Calculated properties

Q: What does r2SCANh give for Sn3Ge5S2Se4Te2 (I4mm) (remark: doubtful: it includes the strain energy of another functional's geometry)?
A: The alloy formation enthalpy from the P4mm parent compounds Sn4SSe2Te and Ge4SSe2Te is -15.56 meV atom⁻¹.